Calculated properties

Formula & Case & Theory & Remark & Result \\
\hline
amorphous SiO2 with 4.1 F per nm² & etch step (*O)2SiF2 + Cl(g) → (*O)SiClF2 + *O• (Cl• breaking the Si-O back bond, from the Si side; once the site has reacted with 1 HF), at a site where one Si atom starts bonded to F at 1.56, F at 1.57, O at 1.60, O at 1.60 Å, 1.45 nm² cell & transition-state theory on HSE06-D3(BJ)//r2SCAN+rVV10 & this method missed its lab check on barriers; one patch of a glass that a learned potential made; one site of one small amorphous model; semilocal DFT tends to lower or remove radicals' barriers; the surface is metastable, as it has a lower form & log10 of the first-order rate constant in s⁻¹ for reaction of the adsorbed reactant at 25 °C -9.3; log10 of the first-order rate constant in s⁻¹ for reaction of the adsorbed reactant at 250 °C -0.2 \\
cluster of 3 Au atoms on Ru(0001) precovered with 0.25 ML of O at hcp sites in a (2×2) pattern & non-reacted adsorption configuration & RPBE & the same calculation in r2SCAN+rVV10 missed its lab check & energy of the heaped or upright form less the flat-lying form 0.14 eV \\